[LDA] Ir4RhAl5(110) surface (P4/mmm, No. 123), 6.3-Å-thick slab (remark: doubtful): DOS within ~0.2 eV of E_F = 0.468 states/eV per atom
[HISS] beta-potassium borohydride: theoretical minimum vertical band gap = 8.062 eV
[PBEsol] Sc6Se2S3 (C2/m, No. 12): θ_D from the mean sound velocity = 402.4 K
[r2SCAN] MoRhP (Pnma, No. 62): DOS within ~0.4 eV of E_F = 0.428 states/eV per atom
[PBEsol+SOC] zincblende aluminum antimonide, Ru_Al center, substituted fraction x = 1/16: total spin magnetic moment of the cell = 0.998 μ_B, maximum site-projected spin moment = 0.489 μ_B, largest single-atom μ_orb (magnitude) = 0.070 μ_B
[r2SCAN] MgBi2O6(001) surface (P4_2/mnm, No. 136), 4.9-Å-thick slab: surface energy per unit area = 1.75 J m-2
[r2SCAN] DyTl3 (Pm-3m, No. 221): DOS within ~0.4 eV of E_F = 1.291 states/eV per atom, maximum site-projected spin moment = 4.447 μ_B
[r2SCAN] Sn2Si7C(11-20) surface (R3m, No. 160), 5.8-Å-thick slab: surface energy per unit area = 1.23 J m-2
[HSE06] Ga6N3P2As (Pm), neutral Li interstitial, 24-atom cell: DOS within ~0.4 eV of E_F = 0.109 states/eV per atom
[r2SCAN] HfTaN (P4/nmm, No. 129): atomic volume = 14.1 A^3/atom
[B1WC] chalcopyrite AgInSe2 (I-42d), P substituting for In, 1 in 10: theoretical max. energy gap near E_F = 1.082 eV, theoretical energy gap between occupied and unoccupied states = 1.082 eV; vs experimental value: undoped AgInSe2 (chalcopyrite, I-42d): band gap = 1.24 eV (direct)
[r2SCAN] Li2RaGeSe4(100) surface (I-42m, No. 121), 7.0-Å-thick slab: ionization potential = 5.97 eV
[r2SCAN] quadruple perovskite GdMn4Cu3O12: DOS within ~0.4 eV of E_F = 0.189 states/eV per atom, spin polarization near the Fermi level = 20.56 %, maximum site-projected spin moment = 6.965 μ_B
[PBEsol] TlAuI6(100) surface (C2/m, No. 12), 14.7-Å-thick slab: electron affinity χ = 5.28 eV
[r²SCAN+rVV10+SOC] AuPSe4 (P-1), As substituting for P, 1 in 6 (remark: doubtful: it includes the strain energy of another functional's geometry): substitutional energy = 0.58 eV
[HSE06] SrAg3Ga(100) surface (I4mm, No. 107), 9.4-Å-thick slab: theoretical band gap = 0.00 eV
[HSE06] MgYAg6 (C2/m, No. 12), neutral V_Ag center (next to 8 Ag, 1 Mg and 3 Y), 32 atoms per supercell: DOS within ~0.4 eV of E_F = 0.342 states/eV per atom
[r2SCAN] MgPdAu6 (I4/mmm), (100) surface, 10.0 Å film: avg. NN distance r_NN = 2.809 Å, geometric slab thickness excluding atomic radii = 8.044 Å, minimum nearest-neighbour distance = 2.750 Å
[MACE-MPA-0 (machine-learned potential)] CoCu2 (Fm-3m, No. 225): modulus of rigidity (Hill average) = 4.10 GPa, Hill Young's modulus E_H = 12.11 GPa, single-crystal elastic constant C11 = 94.54 GPa, single-crystal elastic constant C12 = 84.82 GPa, single-crystal elastic constant C44 = 3.66 GPa, ν (Hill average) = 0.477
[r2SCAN] CaSn2 (R-3m): DOS within ~0.4 eV of E_F = 0.187 states/eV per atom
[PBEsol] B11 TiAg (P4/nmm, No. 129), Cd_Ti center, substituted fraction x = 1/16: DOS within ~0.4 eV of E_F = 0.635 states/eV per atom
[r2SCAN] Sr3AlO4H (I4/mcm, No. 140), neutral V_Al center, 36 atoms per supercell: theoretical max. energy gap near E_F = 4.062 eV, theoretical energy gap between occupied and unoccupied states = 0.689 eV
[PBEsol] ordered Cd0.75Hg0.25Te (P3m1, No. 156), neutral V_Cd center (site 2 of 3), 32-site supercell, all Δμ = 0 relative to the elemental phases: defect formation enthalpy ΔH_f = 2.26 eV
[PBEsol] EuLaI4 (C2/c, No. 15), Cl_I center (site 2 of 2), substituted fraction x = 1/16 (remark: doubtful): DOS within ~0.4 eV of E_F = 0.629 states/eV per atom
[PBEsol] Au2Cu2Sn (P4/mbm), neutral Cu vacancy, 30-atom cell: DOS within ~0.4 eV of E_F = 0.280 states/eV per atom
[r2SCAN] Rb2IrO2F4 (C2/m, No. 12), N_O center, substituted fraction x = 1/8: total spin magnetic moment of the cell = 3 μ_B, maximum site-projected spin moment = 0.357 μ_B
[PBEsol] ordered GaP0.5Sb0.5 (C2/m, No. 12): minimum nearest-neighbour distance = 2.523 Å
[r2SCAN] NiZn2Al6 (P-62m), (10-10) surface, 17.9 Å film: surface energy per unit area = 0.93 J m-2
[PBEsol] MgRuO4 (P2/c, No. 13): θ_D from the mean sound velocity = 559.9 K
[LDA] NbPd3 (P6_3/mmc, No. 194): DOS within ~0.4 eV of E_F = 0.545 states/eV per atom
[r2SCAN] Fe3Pt4Ni2(100) surface (C2/m, No. 12), 7.8-Å-thick slab: surface energy per unit area = 2.14 J m-2
[r2SCAN] HfMoN (P3m1), neutral Mo vacancy, 27-atom cell, from the pure elements: defect formation enthalpy ΔH_f = 1.88 eV